DFT results

With r2SCAN with HSE06 band edges, we obtain for Ga-site Mn (Mn_Ga) in GaLu₅S₉ in P1̄ an emission width at 300 K (electron capture at charge 0) of 0.42 eV. With r2SCAN+rVV10, we obtain for Cd₃S₂Te in Fdd2 an energy of formation of -0.67 eV per atom. With DFT-r2SCAN, we obtain for the (013) surface of Ba3Al2Sn2 in Immm (ending in half a plane of Ba over Sn) a surface energy of 0.80 J/m². With r2SCAN with HSE06 band edges, we obtain for Al on Si's site in HfSiO4 in I41/amd (in the growth that favours it most) (remark: further charges may be stable) a formation energy with Fermi level in mid gap of -0.33 eV. Calculations on BCaNPd(001) surface in P4/nmm (outermost layer CaN, subsurface B) with DFT-r2SCAN yield a work function of 1.87 eV. Calculations on NiAs-type CrSb(0001) surface in P6₃/mmc (outermost layer half a plane of Sb, subsurface Cr) with DFT-r2SCAN yield a work function of 4.72 eV. With r2SCAN with HSE06 band edges, we obtain for a Na vacancy defect (Vac_Na) in CsNaO₃Ti in Cmcm (remark: further charges may be stable) an emission width at 300 K (electron capture at charge 0) of 0.78 eV. With r2SCAN with HSE06 band edges, we obtain for a P vacancy defect (Vac_P) in Ag₂Cd₃P₁₀ in R3m (9b lattice site, (x, y, z) = (0.18, 0.82, 0.24), growth limit where this defect forms most easily) a formation energy with Fermi level at valence band top (charge +1) of 0.81 eV, a formation energy with Fermi level at valence band top (charge 0) of 1.69 eV and a formation energy with Fermi level at valence band top (charge -1) of 2.84 eV. Calculations on a small hole polaron in GeO₄Ti in P2₁/c with DFT-r2SCAN yield a trapping energy of 0.10 eV, a level above valence band of 0.72 eV and a distortion energy of 0.62 eV. With r2SCAN+rVV10, we obtain for a random substitutional alloy of InP₀.₄₈₉Sb₀.₅₁₁ in F4̄3m a mixing energy of 36.6 meV/atom, an interaction parameter of 0.293 eV per shared site, a density of 5.35 g/cm³ and a volume above Vegard's law of -0.4 %. With r2SCAN+rVV10 with HSE06 band edges, we obtain for F on Se's site in BaCu2GeSe4 in P3121 (site 6c at 0.04 0.53 0.05) a transition level above valence band (+1/-1) of 0.81 eV and a transition level below conduction band (+1/-1) of 0.86 eV. With r2SCAN with HSE06 band edges, we obtain for Ag-site Eu (Eu_Ag) in cubic Ag₂O in Pn3̄m (remark: further charges may be stable) a zero phonon line (electron capture at charge +2) of 0.96 eV, a relaxation energy (electron capture at charge +2) of 0.08 eV, an emission peak if radiative (electron capture at charge +2) of 0.88 eV and an emission width at 300 K (electron capture at charge +2) of 0.15 eV. Calculations on H₆Mg₂Ru(331) surface in Fm3̄m (outermost layer 2 H (out of MgH₃), subsurface MgH (out of MgH₃) and Ru) with DFT-r2SCAN yield a surface energy of 0.73 J/m². With RPA+ on r2SCAN's orbitals, we obtain for Zr migration by the interstitial mechanism in HfO2 (polar orthorhombic, charge +2, unpaired electrons: 2) (remark: The search reached its limit of time before it had tried every likely hop, so a lower path is likelier than usual; r2SCAN's barrier changed by +0.51 eV from the smaller supercell to the larger, so it may not be converged in the cell's size; If the spin changes on the way, to 0 unpaired electrons, the barrier in r2SCAN could be as low as 2.00 eV; If the spin changes on the way, to 0 unpaired electrons, the barrier in HSE06 could be as low as 2.05 eV; this method missed its lab check) a migration barrier (within the (0 1 0) plane) of 2.81 eV. Calculations on ordered Mg₀.₅Zn₀.₅SnAs₂(001) surface in I4̄ (outermost layer half a plane of As, subsurface ZnSn and, on the other side, outermost layer half a plane of As, subsurface MgSn) with r2SCAN+rVV10 yield a mean surface energy of 0.86 J/m² and a mean tensile surface stress averaged over directions of 0.9 N/m. Calculations on Al on Si's site in CaSi(BO3)2 in R-3 with r2SCAN with HSE06 band edges yield a transition level above valence band (0/-1) of 1.76 eV and a transition level below conduction band (0/-1) of 6.09 eV. With DFT-r2SCAN, we obtain for BaGa₄O₇(101̄1) surface in P6₃/m (outermost layer O, subsurface O and Ga) an outer atoms move out from slab middle (O) of 0.05 Å. Calculations on a Br vacancy defect (Vac_Br) in Br₁₁CsNb₄ in Pmma (Wyckoff 2f, x = 0.25, y = 0.5, z = 0.58, most favourable chemical potentials for this defect) with r2SCAN+rVV10 with HSE06 band edges (remark: further charges may be stable) yield a formation energy with Fermi level in mid gap of 1.62 eV. Calculations on BiO₆ScTe(101̄2) surface in P3̄1c (outermost layer O, subsurface O and O) with DFT-r2SCAN yield a surface energy of 0.85 J/m². Calculations on a Sb self-interstitial (Sbᵢ) in Al₂GaSb₃ in Cc (at the chemical potential limit most favorable to the defect) with r2SCAN+rVV10 with HSE06 band edges yield a formation energy with Fermi level in mid gap of 3.40 eV. Calculations on a (11̄0)-oriented surface of kermesite (OS₂Sb₂) (outermost layer S, subsurface half a plane of Sb, SbO and S) with r2SCAN+rVV10 yield a tensile surface stress averaged over directions of 0.0 N/m. Calculations on Al on Ga's site next to Zn on Ga's site in beta-Ga2O3 in C2/m with DFT-HSE06 yield a net spin moment (charge +1) of 2 μB, a net spin moment (charge 0) of 1 μB and a net spin moment (charge -1) of 0 μB. Calculations on AlPt₆Y₂(100) surface in C2/m (outermost layer Y, subsurface 2 Pt) with DFT-r2SCAN yield a work function of 3.99 eV. With DFT-r2SCAN, we obtain for the (10-11) surface of Hf3TiN4 in R-3m (ending in Hf over Hf, N and N) a work function of 3.74 eV. With DFT-r2SCAN, we obtain for a neutral S vacancy defect (Vac_S) in thiospinel Co₂NiS₄ (in the sulfur-rich limit) a unrelaxed formation energy of 3.07 eV and a change of net moment of 0.0 μB. Calculations on BiScSe₃(102̄) surface in P2₁/m (outermost layer Se, subsurface Se and Sc, from the bulk band edges) with DFT-HSE06 yield an electron affinity of 3.94 eV. Calculations on a small electron polaron in B₆CaO₁₈Sr₆Zr in R3̄ with DFT-r2SCAN yield a trapping energy of 1.22 eV, a level below conduction band of 2.52 eV and a distortion energy of 1.30 eV. Calculations on interstitial H (Hᵢ) in CsO₈P₂Sb in P3̄ with DD-RSH-CAM yield a transition level above valence band (+1/-1) of 5.35 eV and a transition level below conduction band (+1/-1) of 2.73 eV. With DFT-r2SCAN, we obtain for a neutral C vacancy defect (Vac_C) in C₃Ga₂Zr₅ in R3̄m (Wyckoff 6c, x = 0, y = 0, z = 0.36, carbon-rich) a unrelaxed formation energy of 3.22 eV and a change of net moment of 0.0 μB. With DFT-HSE06, we obtain for interstitial N in Ca4SiN4 in P21/c a transition level above valence band (+2/+1) of 0.16 eV, a transition level below conduction band (+2/+1) of 2.30 eV, a transition level above valence band (+1/0) of 1.07 eV, a transition level below conduction band (+1/0) of 1.39 eV, a transition level above valence band (0/-1) of 1.52 eV and a transition level below conduction band (0/-1) of 0.95 eV. With DFT-HSE06, we obtain for a Sr vacancy defect (Vac_Sr) in GaLaO₅Sr₂ in Fmmm (Wyck. 8f, x/a = 0.25, y/b = 0.25, z/c = 0.25) a transition level above valence band (0/-1) of 0.55 eV, a transition level below conduction band (0/-1) of 4.44 eV, a transition level above valence band (-1/-2) of 0.67 eV and a transition level below conduction band (-1/-2) of 4.32 eV. Calculations on Mg-site Al (Al_Mg) in ordered Mg₀.₅Zn₀.₅Se in Pmn2₁ (at the chemical potential limit most favorable to the defect) with r2SCAN+rVV10 with HSE06 band edges yield a formation energy with Fermi level in mid gap of -0.35 eV.